formula, symmetry, method, remark, PbO–BaO mixing energy (Pbcm endmembers as reference) [meV atom⁻¹]
BaPbO2, Pmc21, rev-vdW-DF2, doubtful: the cell and its end members may not have kept one structure, -46.28